β-K2SO4-type dibarium silicate, at 8 GPa by GGA-PBEsol => maximum first-shell Ba–neighbour separation r_max 2.782 Å, volumetric strain -7.916 %
Al₉Co₃Nd₂ (#63) by GGA-PBE => ΔE_f -0.52 eV atom⁻¹
I₂MoSb₂W (#187) by rev-vdW-DF2 => mean density of states in a window of roughly ±0.2 eV centred on E_F 1.051 states/eV per atom
willemite-II trisilicon tetranitride by PBE+D3(BJ) => average electronic part of the relative permittivity 4.665, orientationally averaged refractive index in the long-wavelength limit 2.160, birefringence (n_e − n_o) 0.000; vs experiment: Si3N4 (hexagonal): refractive index = 2.04 (at 589.3 nm); Si3N4 (phase not stated): electronic permittivity = 4
Mo₂Ti (#69), +1.5% biaxial strain in the (010) plane by GGA-PBEsol => unit-cell edge length a 3.164 Å, unit-cell parameter b 4.449 Å, length of lattice vector c 13.32 Å, density 8.495 g/cm³, mean NN distance 2.708 Å, minimum first-shell distance around Ti 2.730 Å
WTiCN (P-3m1), +1.5% biaxial strain in the (0001) plane, other dimensions held by GGA-PBE (remark: doubtful: it includes the strain energy of another functional's geometry) => E_strained − E_unstrained -6.047 meV atom⁻¹
Al₂O₆SrTi (#155) by GGA-PBEsol => effective mass of electrons 1.27 mₑ
Cu₃Ni₃Sn₂ (#25), +1% biaxial strain in the (001) plane, other dimensions held by GGA-PBE (remark: doubtful) => average in-plane stress (σ_xx + σ_yy)/2 (tensile > 0) 3.027 GPa
Si₅Ta₃ (#123) by GGA-PBEsol => mean atomic volume 14.9 Å^3/atom
Cu2ZnSnS4 (I-42m), -0.8% biaxial strain in the (001) plane by CHGNet 0.3.0 (machine-learned potential) => E_strained − E_unstrained 0.281 meV atom⁻¹, average in-plane stress (σ_xx + σ_yy)/2 (tensile > 0) -0.235 GPa
O₈Si₃Ti (#156), +1.5% biaxial strain in the (10-10) plane by r²SCAN (remark: doubtful) => effective mass of electrons 5.41 mₑ
ordered Hf₀.₅Zr₀.₅O₂ (#4), -3.6% biaxial strain in the (001) plane, other dimensions held by GGA-PBEsol => average in-plane stress (σ_xx + σ_yy)/2 (tensile > 0) -21.94 GPa